Sc3TiO6 [R-3]
functional: r2SCAN meta-GGA
computed band gap: 0.5 eV

K3NaP2O6F2 [P-3m1]
functional: HSE06 hybrid DFT
computed band gap: 6.5 eV

Cs2Pd2RhSe4 [Fmmm]
functional: HSE06 hybrid DFT
computed band gap: 1.5 eV

HgAs2O6 [P-31m]
functional: HSE06 hybrid DFT
computed band gap: 2.6 eV

CaY2Te4 [P2/m]
functional: G0W0 with spin-orbit coupling
computed band gap: 1.5 eV

Ag2CdSiTe4 [I-42m]
functional: r²SCAN+rVV10
computed band gap: 0.7 eV

Rb2CeO3 [Cmc2_1]
functional: HSE06 hybrid DFT
computed band gap: 4.0 eV

Sc3RuC4 [Immm]
functional: r2SCAN meta-GGA
computed band gap: 0.0 eV